First-principles data

Task: estimate the rev-vdW-DF2 result for SiF2CH3* → SiFCH3* + F* on Mo(110) (remark: not checked against measurements).
Answer: reaction energy E_rxn, non-interacting separate adsorbates 0.19 eV

Q: What does r2SCAN+rVV10 give for the reaction O-[C3H9Si]* + Hf(NMe2)4 → O-Hf(NMe2)3* + [C3H9Si]NMe2 (Hf(NMe2)4 = tetrakis(dimethylamido)hafnium) at a full inhibitor layer of (dimethylamino)trimethylsilane (bound by SiMe3(NMe2) + H* → SiC3H9* + C2H7N; 2.5 per nm²) on amorphous HfO2 with 6.7 OH/nm² (surface cell area 1.19 nm²) (remark: not checked against measurements; one patch of a glass that a learned potential made; other bonds change too)?
A: The final-state energy with products adsorbed, relative to reactants at infinite separation is -0.26 eV and the reaction energy between isolated reactants and isolated products is -0.14 eV.

Task: estimate the r2SCAN+rVV10 result for the reaction [C4H9S]* + MoOCl4 → Cl* + [C4H9S]MoOCl3 at a full inhibitor layer of butanethiol (bound by BuSH → C4H9S* + ½ H2; 5.6 per nm²) on bare TiN(100) (1.78 nm² cell) (remark: not checked against measurements; in the adsorbed product the ligand only bridges to the surface; other bonds change too; the reference layer relaxed to a lower form).
Answer: final-state energy with products adsorbed, relative to reactants at infinite separation -0.39 eV

Q: What does RPBE//rev-vdW-DF2 give for the reaction TiF* → Ti* + F* on Si-terminated C54-TiSi2(111) precovered with 8.8 Si per nm² (supercell area of 1.36 nm²) (remark: this method puts whole depositions too far uphill)?
A: The reaction energy E_rxn, non-interacting separate adsorbates is 0.75 eV.

Q: What does r2SCAN+rVV10//rev-vdW-DF2 give for the reaction AlCpCl2* → AlCl2* + (Cp)* on Al/Rh-terminated RhAl(110) (remark: this method puts whole depositions too far uphill)?
A: The reaction energy E_rxn, non-interacting separate adsorbates is 0.24 eV.

Task: estimate the RPBE//r2SCAN+rVV10 result for the reaction MoF6 → MoF5* + F* on bare (111) face of copper (surface cell area 0.88 nm²) (remark: not checked against measurements).
Answer: final-state energy with products adsorbed, relative to reactants at infinite separation 1.56 eV

Q: What does optB88-vdW//r2SCAN+rVV10 give for the reaction [S]* + Ru(EtCp)2 → EtCp* + [S]Ru(EtCp)* (Ru(EtCp)2 = bis(ethylcyclopentadienyl)ruthenium) at a full inhibitor layer of butanethiol (bound by BuSH → C4H9* + S* + ½ H2; 2.7 per nm²) on bare W(110) (1.48 nm² cell) (remark: not checked against measurements; a product has no bond to the surface, and might desorb; the separated products may be too high)?
A: The reaction energy between isolated reactants and isolated products is 5.75 eV.

Q: What does rev-vdW-DF2//r2SCAN+rVV10 give for the reaction [C4H9O3P]H* + Ru(EtCp)2 → [C4H9O3P]Ru(EtCp)* + EtCpH (Ru(EtCp)2 = bis(ethylcyclopentadienyl)ruthenium) at a full inhibitor layer of butylphosphonic acid (bound by BuPO3H2 + OH* → PC4H10O3* + H2O; 3.4 per nm²) on amorphous SiO2 with 4.1 OH per nm² (1.45 nm² cell) (remark: not checked against measurements; one patch of a glass that a learned potential made; the slab has a lower form)?
A: The final-state energy with products adsorbed, relative to reactants at infinite separation is 1.03 eV.